Formula	Space group	Functional	Remark	Formation energy referenced to the C2/m phases of Mg2ZrO4 and Mg2ZrS4 [meV per atom]
monoclinic Mg2ZrS3O	Cm, #8	LDA	doubtful: the cell and its end members may not have kept one structure	69.99
Mg2ZrSO3	Cm	LDA	-	52.93